First-principles data

Calculations on the reaction IrClBr3(g) + e⁻ → IrClBr2⁺(g) + Br(g) + 2e⁻ with PBE0-D3(BJ)//ωB97X-D3(BJ) (remark: not checked against measurements; a ground state's spin is unsure) yield a thermochemical reaction threshold ΔE(0 K) of 11.02 eV.
Calculations on CH3NC(CH3)NCH2* dissociation to CH3NC(CH3)NCH* + H* on the RhAl(110) surface exposing both Al and Rh with r2SCAN+rVV10//rev-vdW-DF2 (remark: the same calculation in rev-vdW-DF2 missed its lab check) yield an intrinsic activation energy of the surface step, from the adsorbed reactant of 0.69 eV and a saddle-point energy with respect to the gaseous reactant of -2.17 eV.
Calculations on a free-standing (101) slab, 0.59 nm thick, of molybdenum disilicide (space group #139) (6 atomic planes, both surfaces ending in Si 0.99 Å above the adjacent Mo plane as cut, ordered O overlayer adsorbed on the upper surface at a coverage of 7.4 atoms nm⁻²) with r2SCAN yield a relaxed d_1,2 (top layer = 1) of 0.999 angstrom, a relaxed d_2,3 (top layer = 1) of 0.947 angstrom and a relaxed d_3,4 (top layer = 1) of 0.999 angstrom.
Calculations on the V_Ta–Cl complex in tantalum nitride (space group #189) (energetically most favorable Ta site, Cl adjacent to 1 Ta and 6 N) with r2SCAN (remark: rough, from a coarse k-mesh) yield a V_rel of 5.0 Å^3.
With PBE0-D3(BJ)//ωB97X-D3(BJ), we obtain for the gas-phase dissociative electron attachment e⁻ + ScCl2 → ScCl + Cl⁻ (remark: not checked against measurements; a ground state's spin is unsure) a thermochemical reaction threshold ΔE(0 K) of 1.45 eV.
Calculations on a vacancy of N beside a vacancy of N in free-standing monolayer h-BN with dielectric-dependent range-separated hybrid r2SCAN yield a stable charge state at midgap Fermi level of 0.00 e, a most positive stable charge state of 1 e and a stable charge state, min. of -1 e.
Calculations on Al(CH3)3Cl adsorbed on Mo(321) with optB88-vdW//rev-vdW-DF2 (remark: the same calculation in rev-vdW-DF2 missed its lab check; some starts fell apart, so it may be short-lived) yield a ΔE_form (ref. Al(s), CH4(g), HCl(g), H2(g)) of -1.68 eV.
With r2SCAN, we obtain for GeTe (space group R3m) (polar rhombohedral structure, in tension along [10-10], other stresses relaxed) a lowest phonon frequency at 2.1% tensile strain (small-supercell wavevectors, translational modes excluded, negative if imaginary) of 1.40 THz.
Calculations on polar orthorhombic (Pca21) HfO2 ((111) film, equibiaxial strain +3%, single domain, long axis labelled 1, polarization axis labelled 3 with its sense taken from the fluorite parent) with r2SCAN+rVV10 (remark: not checked against measurements) yield a stiffness coefficient C44 of 86 GPa, a stiffness coefficient C55 of 56 GPa and a stiffness coefficient C66 of 108 GPa.
Calculations on the reaction Mo(NMe2)3* + H2 → MoH(NMe2)2* + HNMe2 on amorphous SiO2 with 4.1 OH per nm², carrying the product of O-H* + Mo(NMe2)4 → O-Mo(NMe2)3* + HNMe2 (1.45 nm² cell, gas at 10 Pa) with transition-state theory on HSE06-D3(BJ)//r2SCAN+rVV10 (remark: not checked against measurements; a structure isn't fully relaxed; one patch of a glass that a learned potential made; the slab has a lower form) yield a log10 kr (reverse reaction, kr in s⁻¹) at 250 °C of 8.7 and a log10 of the reactive sticking probability at 250 °C of -11.6.
Calculations on the gas-phase reaction Ga(NHMe)3 → Ga(NHMe)2 + NHMe with ωB97M-V//PBE0-D3(BJ) (remark: not checked against measurements) yield a bond dissociation enthalpy (BDE) at 298 K of 338.6 kJ/mol, a reaction Gibbs free energy at 298 K and 1 bar of 287 kJ/mol, a reaction Gibbs free energy at 500 K and 1 bar of 249 kJ/mol and a reaction Gibbs free energy at 700 K and 1 bar of 212 kJ/mol.
With r2SCAN+rVV10, we obtain for the reaction N-H* + AlMe2(OiPr) → N-AlMe2* + iPrOH (first ligand exchange) on β-phase Si3N4(0001) at coverages of 6.0 NH2 nm⁻² and 6.0 NH nm⁻² (lateral cell size 1.50 nm²) (remark: not checked against measurements) a binding energy of the reactant to the surface (negative if bound) of -1.87 eV, a ΔE from infinitely separated reactants to infinitely separated products of 0.24 eV, an E(separated products) − E(separated reactants) at the best site found of -0.22 eV, a ΔE (separated reactants → adsorbed products, before desorption) of -1.07 eV and a desorption energy E_des of the gaseous product of 1.31 eV.
Calculations on the gas-phase dissociative ionization e⁻ + Si(O)HMe → Si(O)Me⁺ + H + 2 e⁻ with B2GP-PLYP-D3(BJ)//ωB97X-D3(BJ) (remark: not checked against measurements) yield a thermochemical reaction threshold ΔE(0 K) of 11.60 eV.
Calculations on Si2H6 on Si-precovered Ir(111) (7.8 Si/nm²) (lateral cell area: 1.03 nm²) with rev-vdW-DF2 yield a net QTAIM charge on the adsorbate of -0.04 e, a change in work function due to adsorption of -0.07 eV and a highest unscaled harmonic adsorbate frequency ω_max of 2154 cm⁻¹.
Calculations on tetragonal (P42/nmc) ZrO2 with Mg on 3.12% of the cation sites and compensating vacancies on 1.56% of the O sites (clamped to the polar phase's (111) plane at +1% biaxial strain, in its own lowest orientation, one quasi-random Zr31MgO63 cell) with r2SCAN (remark: not checked against measurements) yield a computed Eg (counting any defect levels) of 4.5 eV.
With LC-ωPBE-D3(BJ)/SMD//B3LYP-D4, we obtain for the aqueous cleavage of the Si-Si bond of SiH2(OH)-Si(OH)3 (a cluster model of silicon) by HF (3 further explicit waters, etchant at 1 mol/L, associative path) (remark: this method missed its lab check; the change with temperature is unreliable) a base-10 logarithm of the per-bond Eyring rate in s⁻¹ at 80 °C and an etchant concentration of 1 mol L⁻¹ of -4.6.
With PBEsol on rescaled r2SCAN geometries, we obtain for F trapped at a vacancy of Au in AuAl2 (space group Fm-3m) (remark: not checked against measurements) a common logarithm of the vacancy content per matrix atom that puts half of the F in F–vacancy complexes at 100 °C of -24.5, a common logarithm of the vacancy content per matrix atom that puts half of the F in F–vacancy complexes at 400 °C of -13.7 and a common logarithm of the vacancy content per matrix atom that puts half of the F in F–vacancy complexes at 800 °C of -8.6.
With rev-vdW-DF2, we obtain for the band of the antisymmetric C-H stretch of CH3 bonded to O (2 modes per cell) at the reacting site before the step OMe* + H* → MeOH (earlier: MeOH dissociates at a bond to H) on pristine Ru(0001) slab (A_cell = 1.0 nm²) (remark: such values missed their lab check in r2SCAN+rVV10) an intensity-weighted band centre (harmonic) of 3011 cm⁻¹.
With r2SCAN-D4//PBE0-D3(BJ), we obtain for the gas-phase reaction Sb(OEt)3 + H2O → Sb(OH)(OEt)2 + EtOH (remark: not checked against measurements; the barrier from the reactants' complex may be much higher) an apparent enthalpy barrier of the single step at 298 K, relative to infinitely separated reactants of 25.0 kJ/mol.
Calculations on the gas-phase dissociation SnMe3(OAc) → SnMe3 + OAc with r2SCAN-D4//ωB97X-D3(BJ) (remark: not checked against measurements) yield an energy required to break the bond at T = 0 K of 3.77 eV.
Calculations on a Si atom (bonded to 1 H at 1.74 Å and 4 C at 1.90 to 2.00 Å; bonded to the added H; 3.1 Å into the 4H-SiC from the interface at the Si face (0001) of 4H-SiC) at interstitial H (charge -1; 2.5 Å into the 4H-SiC from the interface at the Si face (0001) of 4H-SiC) in a stack of nitrided SiO2 on the polar faces of 4H-SiC with HSE06 (remark: one small model of the interface) yield an IAO-derived net atomic charge q(Si) in the ground state of 1.04 e.
Calculations on the gas-phase reaction GeH3(OiPr) → GeH2(OiPr) + H with r2SCAN-D4//PBE0-D3(BJ) yield a bond dissociation enthalpy (BDE) at 298 K of 330.0 kJ/mol.
With r2SCAN, we obtain for an O atom (neighbours Ga at 1.98 Å (which has 6 O), Ga at 1.99 Å (4 O), In at 2.26 Å (5 O), In at 2.47 Å (5 O); 2.49 Å from the defect) at an O vacancy holding one H (charge -1; as H on metal; the missing O was bonded to 1 In, 1 Ga and 2 Zn; nearest metals Ga at 1.9 Å, In at 2.2 Å, Zn at 2.2 Å, Zn at 2.7 Å and Zn at 3.6 Å) in non-crystalline InGaZnO4 formed by cooling at 270 kelvin per picosecond (remark: such values missed their lab check; a learned potential made the glass; it may ionize in a larger cell; metals trap two of the electrons, and in HSE06 such forms are almost never as stable as charge +1) a ¹⁷O C_Q of 3.33 MHz and a quadrupolar asymmetry parameter ηQ of 0.68.
Calculations on the V_Al–I complex in scandium trialuminide (space group #221) (I coordinated by 4 Sc and 8 Al, vacancy formation energy included, I referenced to I2 gas and removed Al to elemental Al) with r2SCAN+rVV10 on rescaled r2SCAN geometries (remark: not checked against measurements) yield an energy of solution ΔE_sol (ZPE not included) of 2.85 eV and a zero-point-corrected dissolution energy (zero-point term from r²SCAN) of 2.86 eV.